Crystal, Symmetry, experiment, Method, Cohesive energy by diffusion Monte Carlo [eV per atom]
wurtzite AlAs, P63mc, "AlAs (sphalerite, F-43m): cohesive energy 172.35 kcal/mol (heat of atomization from formation and evaporation heats)", diffusion Monte Carlo on cohesion (with LDA's fixed nodes), 3.85
H2Si2O3 (hydridosilsesquioxane), "P321, trigonal", -, diffusion Monte Carlo on cohesion (with LDA's fixed nodes), 5.20
B6S, "R-3m, rhombohedral", -, diffusion Monte Carlo on cohesion (with LDA's fixed nodes), 5.86
Cs2C2 (caesium acetylide), "P-62m, hexagonal", -, diffusion Monte Carlo on cohesion (with LDA's fixed nodes), 4.08
B2O3, Cc, "B2O3 (phase not stated): cohesive energy 754.43 kcal/mol (single crystal, atomization enthalpy at 298.15 K)", diffusion Monte Carlo on cohesion (with LDA's fixed nodes), 6.68
PBr5 (phosphorus(V) bromide), "F-43m, cubic", -, diffusion Monte Carlo on cohesion (with LDA's fixed nodes), 1.94
alpha-LiSiON, -, -, diffusion Monte Carlo on cohesion (with LDA's fixed nodes), 5.57
BAsO4, Cc, -, diffusion Monte Carlo on cohesion (with LDA's fixed nodes), 5.24
K2NiF4-type calcium orthosilicate, -, -, diffusion Monte Carlo on cohesion (with LDA's fixed nodes), 5.97
Si3B22C4, Cm, -, diffusion Monte Carlo on cohesion (with LDA's fixed nodes), 6.13
K2Na4PI3, P-3m1, -, diffusion Monte Carlo on cohesion (with LDA's fixed nodes), 2.53
Ca10(PO4)6S, P-3, -, diffusion Monte Carlo on cohesion (with LDA's fixed nodes), 5.74
MgO, Fm-3m, "cohesive energy 998.57 kJ/mol (298.15 K, atomisation enthalpy at 298 K)", diffusion Monte Carlo on cohesion (with LDA's fixed nodes), 5.14
TeClF3, P41, -, diffusion Monte Carlo on cohesion (with LDA's fixed nodes), 2.74
SrBC2, Pnma, -, diffusion Monte Carlo on cohesion (with LDA's fixed nodes), 5.98
Ca3Al2As4, C2/m, -, diffusion Monte Carlo on cohesion (with LDA's fixed nodes), 3.80
CaBe2P2, "P-3m1, trigonal", -, diffusion Monte Carlo on cohesion (with LDA's fixed nodes), 3.87
β-tellurium(IV) oxide, "Pbca, orthorhombic", TeO2 (P41212): cohesive energy 3.57 eV per atom (heats of formation), diffusion Monte Carlo on cohesion (with LDA's fixed nodes), 3.53
AlSbO4 (aluminium antimonate), "R32, rhombohedral", -, diffusion Monte Carlo on cohesion (with LDA's fixed nodes), 4.95
Ca3SbP, "R3c, rhombohedral", -, diffusion Monte Carlo on cohesion (with LDA's fixed nodes), 3.48
SbN (antimony mononitride), "Pca21, orthorhombic", -, diffusion Monte Carlo on cohesion (with LDA's fixed nodes), 3.42
chalcopyrite MgSiN2, I-42d, -, diffusion Monte Carlo on cohesion (with LDA's fixed nodes), 5.30
TeO3 (tellurium(VI) oxide), "R-3c, rhombohedral", -, diffusion Monte Carlo on cohesion (with LDA's fixed nodes), 3.24
LiAsF6 (lithium hexafluoroarsenate(V)), "R-3, rhombohedral", -, diffusion Monte Carlo on cohesion (with LDA's fixed nodes), 3.87
SrAl2SiO3N2, "P212121, orthorhombic", -, diffusion Monte Carlo on cohesion (with LDA's fixed nodes), 6.08
Cs2SiF6 (cesium silicofluoride), "Fm-3m, cubic", -, diffusion Monte Carlo on cohesion (with LDA's fixed nodes), 4.70
alpha-ZrNI, Pmmn, -, diffusion Monte Carlo on cohesion (with LDA's fixed nodes), 5.76
Be3P2 (triberyllium diphosphide), "P63/mmc, hexagonal", -, diffusion Monte Carlo on cohesion (with LDA's fixed nodes), 3.59
LiB2C5N, "Amm2, orthorhombic", -, diffusion Monte Carlo on cohesion (with LDA's fixed nodes), 6.64
Ba2Sb2O7, Imma, -, diffusion Monte Carlo on cohesion (with LDA's fixed nodes), 4.93
Sc2Te3 (scandium sesquitelluride), "R-3c, rhombohedral", Sc2Te3 (phase not stated): cohesive energy 4.38 eV per atom (heats of formation), diffusion Monte Carlo on cohesion (with LDA's fixed nodes), 4.31
β-aluminium trifluoride, -, "AlF3 (R-3c): cohesive energy 2067.5 kJ/mol, or 5.3571 eV per atom (298 K, standard enthalpy of atomisation)", diffusion Monte Carlo on cohesion (with LDA's fixed nodes), 5.47